DFT results

crystal, space group, experiment, method, result
Mg2GaSbN4, "Pmn21, no. 31", -, r2SCAN, E_f -0.56 eV atom⁻¹
LiGaAs2O7, "C2, no. 5", LiGaAs2O7 (monoclinic): density 4.543 g/cm³ (X-ray density from lattice parameters), r2SCAN, mass density 4.52 g/cm^3; decomposition energy ΔE_d (compound minus competing phases) -3 meV per atom; atomization energy per atom 4.41 eV atom⁻¹